First-principles data

We ran r2SCAN+rVV10 on monoclinic ordered CaCu2Se1.5S0.5 (Cm) and found that its electron effective mass is 0.17 m0.